Computed values

compound, space group, system, theory, BEEF-vdW energy relative to the mixture of competing phases [meV/atom]
tetragonal Ta4N5, I4/m, compare: mixture, BEEF-vdW against the same mixture relaxed again, 41
Ti4NbC3N2, R-3m, compare: mixture, BEEF-vdW against the same mixture relaxed again, 10
ZrSi2-type HfSi2, -, compare: mixture, BEEF-vdW against the same mixture relaxed again, -2